Simulation summary

We ran HSE06-D3(BJ) on r2SCAN+rVV10 geometries on R-type (parallel) bilayer GaS sliding from the AbbA BccB state to the AbbA CaaC state (layers pressed together at 4 GPa, registry given from bottom to top, anions as capital letters) (remark: not checked against measurements) and found that its change in the electrostatic potential offset (upper vacuum plateau minus lower) is 42.9 mV and its switchable P_2D (half the absolute change in vertical dipole per area) is 0.190 pC/m.